Simulation summary

PBE run on diamond-cubic germanium [#227] finished: Vickers hardness (empirical estimate) = 6.549 GPa, longitudinal speed of sound in a polycrystal = 4.801 km/s, transverse speed of sound in a polycrystal = 2.949 km/s, elastic Debye temperature = 335.1 K; vs observed: Knoop hardness 800 kgf/mm², or 7.85 GPa (diamond, 298 K), longitudinal speed of sound 5400 m/s, transverse speed of sound 3.1 km/s (293 K), Debye temperature 374 K (diamond, 300 K)
PBE run on NbW2C2N [#156], +3% biaxial strain in the (0001) plane finished: density of states within about 0.2 eV of the Fermi level = 0.248 states/eV per atom
MACE-MPA-0 (machine-learned potential) run on ordered Hg0.25Zn0.75S0.75Se0.25 [#156], +1% uniaxial strain along [1-100] finished: volume = 22.8 Å³/atom
PBE+D3(BJ) run on TiSn2S3Se3 [P3m1] finished: volume = 22.7 Å³/atom